When Ta6AlGeC4 (P-6m2) is calculated with DFT (r2SCAN), the calculated density is 12.98 g/cm³, the mean nearest-neighbour distance is 2.294 Å, the a-axis lattice constant is 3.112 Å, the lattice parameter c is 18.81 Å and the mean distance between the germanium site and the 6 closest atoms is 2.755 Å.
When Mn3Co3Ni2N2 (P-4m2) is calculated with DFT (PBEsol), the a-axis lattice constant is 3.676 Å, the lattice parameter c is 7.432 Å, the calculated density is 8.051 g/cm³ and the mean nearest-neighbour distance is 1.988 Å.